formula & theory & Sn-L bond length (L bound through I) [Å] & intrinsic atomic orbital partial charge on the central tin [e] & QTAIM atomic charge q(Sn) at the central atom [e] \\
\hline
gaseous SnI3 & PBE0-D3(BJ) & 2.709 & 0.50 & 1.05 \\